{"compound": "Mn3CuAl3Si", "space_group": "Amm2", "method": "DFT-r2SCAN", "formation energy [eV per atom]": -0.26}
{"compound": "alpha-tungsten monoboride", "space_group": "I41/amd", "method": "DFT-PBEsol", "formation energy [eV per atom]": -0.43, "experimental value": "formation enthalpy = -63 kJ/mol (α, tetragonal Bg α-MoB-type, 298 K)"}
{"compound": "Mo6S8Ti", "space_group": "P1", "method": "DFT-r2SCAN", "formation energy [eV per atom]": -0.91}
{"compound": "C8InNb16PbSi6", "space_group": "P-6m2", "method": "DFT-r2SCAN", "formation energy [eV per atom]": -0.56}
{"compound": "strontium dioxide", "space_group": "I4/mmm", "method": "a learned potential, on slabs that it relaxed and DFT didn't", "mean surface energy of the equilibrium shape, from slabs that a learned potential relaxed and DFT didn't [J/m²]": 0.53, "share of the equilibrium shape on its main form of face, from slabs that a learned potential relaxed and DFT didn't [%]": 51, "flatness of the equilibrium shape, from slabs that a learned potential relaxed and DFT didn't": 1.92, "elongation of the equilibrium shape, from slabs that a learned potential relaxed and DFT didn't": 1, "sphericity of the equilibrium shape, from slabs that a learned potential relaxed and DFT didn't": 0.77}
{"compound": "O9Ta2Th2", "space_group": "C2221", "method": "a fit to the RPA's screening (on r2SCAN's bands)", "inverse range of the screening [Å⁻¹]": 1.40}
{"compound": "B4BeCr4", "space_group": "C2/m", "method": "DFT-r2SCAN", "volume [Å³ per atom]": 8.2}
{"compound": "Nb5Te", "space_group": "Cmmm", "method": "DFT-r2SCAN", "volume [Å³ per atom]": 18.5}
{"compound": "MnCoGe2", "space_group": "P21", "method": "DFT-r2SCAN", "volume [Å³ per atom]": 13.0}
{"compound": "BiPtTe", "space_group": "P213", "method": "DFT-r2SCAN", "bulk modulus [GPa]": 95}
{"compound": "As2CaO8Th", "space_group": "I-4m2", "method": "DFT-r2SCAN", "calculated band gap [eV]": 4.76}
{"compound": "In2P4S12Zn", "space_group": "P2/c", "method": "r2SCAN+rVV10", "shear modulus [GPa]": 18, "Young's modulus [GPa]": 44}